{"compound": "TlCdKCl6", "space_group": "P312, #149", "method": "PET-MAD-S 1.6 (machine-learned potential)", "average volume per atom [Å³ per atom]": 30.5}
{"compound": "Al3WHf2", "space_group": "R-3m, #166", "system": "+3% [0001] uniaxial strain", "method": "r2SCAN", "lowest zone-centre optic mode frequency (negative when imaginary) [cm^-1]": 106.1}
{"compound": "K3Cu3P2", "space_group": "R-3m", "system": "at 1 GPa", "method": "PBEsol", "lowest zone-centre optic mode frequency (negative when imaginary) [cm^-1]": 88.33}
{"compound": "CdCuLu", "space_group": "P63/mmc, #194", "method": "MS0", "density of electronic states g(E) within roughly 0.2 eV on either side of the Fermi level [states/eV per atom]": 0.597}
{"compound": "La3Cs3S3Te2Se", "space_group": "Cm, #8", "method": "r2SCAN", "ΔH_f [eV per atom]": -2.02}
{"compound": "α-HfBaP2O8", "system": "-0.75% [001] uniaxial strain", "method": "r2SCAN", "strain energy per atom [meV per atom]": 0.251, "uniaxial tensile stress (negative in compression) [GPa]": -0.710}
{"compound": "Li9Bi2Sb", "space_group": "Immm", "method": "PET-OMAD-S (machine-learned potential)", "transverse wave speed c_T in a polycrystalline solid [km s⁻¹]": 2.087, "Debye temperature from elastic wave velocities [K]": 262.6}
{"compound": "InSrGeH", "space_group": "P3m1, #156", "method": "WC", "remark": "doubtful", "electron effective mass [mₑ]": 0.24}